Calculated properties

## Cs3As [Fm-3m], at 2 GPa
PBE results
computed bandgap: 0.7 eV

## MgZnO₂ [R3m], (0001)-plane biaxial strain: +2%
PBE results
total energy per atom referenced to zero strain: 7.185 meV/atom
average in-plane normal stress (+ tensile, − compressive): 4.700 GPa

## CeOSe [F4̄3m]
PBE results
mean atomic volume: 21 Å³ per atom

## double perovskite La₂MnIrO₆
PBE+U results
highest spin magnetic moment among all atomic sites: 4.470 μB

## half-Heusler HfPtGe [F-43m]
LDA results
computed bandgap: 1.2 eV

## HfCrFe2 [P4/mmm], -3.6% uniaxial strain along [001]
PET-MAD-S 1.6 (machine-learned potential) results
mean atomic volume: 13 Å³ per atom

## Mo4AlCP2 [P-3m1]
r2SCAN results
computed bandgap: 0.0 eV

## Ti₃PtSi₄ [P2₁/m]
PET-MAD-S 1.6 (machine-learned potential) results
incompressibility: 145 GPa

## TiGeSi [Fdd2], applied [100]–[001] shear of +3.6%
PET-OMAD-S (machine-learned potential) results
total energy per atom referenced to zero strain: 5.371 meV/atom
τ: 3.301 GPa

## Cs₂RuCl₆ (cesium hexachlororuthenate(IV)) [Fm3̄m]
PBE results
magnetization M: 0.2 μB/atom

## CoFe [Pm3̄m], under uniaxial strain of +2% in the [111] direction, other dimensions fixed
LDA results
D(E) averaged from about 0.2 eV below to about 0.2 eV above E_F: 0.835 states/eV per atom
spin polarization near the Fermi level: -67.47 %
highest spin magnetic moment among all atomic sites: 2.591 μB
total energy per atom referenced to zero strain: 4.972 meV/atom
uniaxial tensile stress (negative in compression): 8.365 GPa
measured: unstrained CoFe (Pm-3m): ordered moment 2.9 μB (for Fe)

## Zr₂WGe₆ [C222]
PBEsol results
D(E) averaged from about 0.2 eV below to about 0.2 eV above E_F: 0.271 states/eV per atom